Calculated properties

1. Cu₂InPd₈ (C2/m, no. 12): SevenNet-0 (machine-learned potential) formation energy -0.19 eV/atom
2. CoHfIrSc (F-43m, no. 216): PET-OMat-S (machine-learned potential) formation energy -0.74 eV/atom
3. Fe₆Ni₄Pd₃Pt (P1, no. 1): MACE-MPA-0 (machine-learned potential) formation energy -0.04 eV/atom
4. CdRhYZn₃ (R3m, no. 160): SOGGA formation energy -0.37 eV/atom
5. Al₄Ca₂Pd₃Pt₃ (Cmmm, no. 65): LDA formation energy -0.98 eV/atom
6. ordered Sn₂.₅Si₀.₅N₄ (R-3m, no. 166): HSE06 (remark: doubtful) formation energy 0.11 eV/atom
7. B₃C₅Ce₄ (Pmm2, no. 25): MS-B86bl (remark: doubtful: it includes the strain energy of another functional's geometry) formation energy -0.34 eV/atom
8. Sr4TiRuO8 (Cmmm): SevenNet-l3i5 (machine-learned potential) formation energy -2.57 eV/atom